Computed values

AcCBr [C2/m, No. 12] was studied in r²SCAN+D4, where its magnetization M equals 0.00 μ_B/atom. Within r2SCAN meta-GGA, Li2Ac3Rh7 [Cm, No. 8] (remark: the magnetic order is undecided) is found to have a magnetization M of 0.09 μ_B/atom. Within r2SCAN meta-GGA, alpha-Sr2V2O7 is found to have a magnetization M of 0.00 μ_B/atom. Within DFT (PBEsol), Ba2IrPt2 [Cmce, No. 64] is found to have a magnetization M of 0.00 μ_B/atom. Within r2SCAN meta-GGA, In2Ge3Te3O18 [P-3c1, No. 165] is found to have a magnetization M of 0.00 μ_B/atom. Within r2SCAN meta-GGA, Ce3Ni4Si4 [Immm, No. 71] (remark: the magnetic order is undecided) is found to have a magnetization M of 0.00 μ_B/atom. Within r²SCAN+rVV10, chalcopyrite CdGeP2 [I-42d, No. 122] is found to have a magnetization M of 0.00 μ_B/atom. ZrIr2 [Fd-3m, No. 227] was studied in r2SCAN meta-GGA, where its magnetization M equals 0.00 μ_B/atom. distorted antiperovskite Ca3AsN was studied in r²SCAN+rVV10, where its magnetization M equals 0.00 μ_B/atom. LaBi3O4I4 [Amm2, No. 38] was studied in vdW-DF3-opt2, where its magnetization M equals 0.00 μ_B/atom. Within DFT (PBE), SrY4In5 [P4/mmm, No. 123] is found to have a magnetization M of 0.00 μ_B/atom. LiBaBi [P6_3/mmc, No. 194] was studied in r²SCAN+rVV10, where its magnetization M equals 0.00 μ_B/atom. Within r2SCAN meta-GGA, CeNiGa [Pnma] (remark: the magnetic order is undecided) is found to have a magnetization M of 0.00 μ_B/atom. Within r²SCAN+rVV10, Pb4O3IF [P4_2/mnm, No. 136] is found to have a magnetization M of 0.00 μ_B/atom. ordered SrGa1.5Al0.5 [P-6m2, No. 187] was studied in r2SCAN meta-GGA, where its magnetization M equals 0.00 μ_B/atom. ordered PtI1.5Cl0.5 [P2_1, No. 4] was studied in r2SCAN meta-GGA, where its magnetization M equals 0.00 μ_B/atom. Na2CdS2 [P-3m1, No. 164] was studied in r2SCAN meta-GGA, where its magnetization M equals 0.00 μ_B/atom. Within r2SCAN meta-GGA, Pb(HF)(AsF6)2 [P2_1/c, No. 14] is found to have a magnetization M of 0.00 μ_B/atom. Within r2SCAN meta-GGA, Ta4VC5 [I4/m, No. 87] is found to have a magnetization M of 0.00 μ_B/atom. CrVO5 [Cm, No. 8] was studied in r2SCAN meta-GGA, where its magnetization M equals 0.00 μ_B/atom. La2PCl2 [R-3m, No. 166] was studied in vdW-DF3-opt2, where its magnetization M equals 0.00 μ_B/atom. PbTaF7 [P-1] was studied in r2SCAN meta-GGA, where its magnetization M equals 0.00 μ_B/atom. TbMgNi [Cmcm, No. 63] was studied in r2SCAN meta-GGA (remark: 4f moments left out), where its magnetization M equals 0.00 μ_B/atom. Ca4PtO6 [R-3c, No. 167] was studied in r2SCAN meta-GGA, where its magnetization M equals 0.00 μ_B/atom. ZrFe2CP [Cmcm, No. 63] was studied in r2SCAN meta-GGA, where its magnetization M equals 0.00 μ_B/atom. Y2Zr3Si3 [Cmcm, No. 63] was studied in r2SCAN meta-GGA, where its magnetization M equals 0.00 μ_B/atom. AlSbO4 [P2/c, No. 13] was studied in r²SCAN+rVV10, where its magnetization M equals 0.00 μ_B/atom. PbOF [C2/c, No. 15] was studied in optB86b-vdW, where its magnetization M equals 0.00 μ_B/atom. BaAlBO4 [P6_3, No. 173] was studied in r2SCAN meta-GGA, where its magnetization M equals 0.00 μ_B/atom. Within r2SCAN meta-GGA, Cu7Hg2Ga7Cl32 [P1, No. 1] is found to have a magnetization M of 0.00 μ_B/atom. MgCu2-type SmRu2 was studied in r2SCAN meta-GGA (remark: 4f moments left out; the magnetic order is undecided), where its magnetization M equals 0.12 μ_B/atom. Ir5Ga4Sn [I4mm] was studied in r2SCAN meta-GGA, where its magnetization M equals 0.00 μ_B/atom.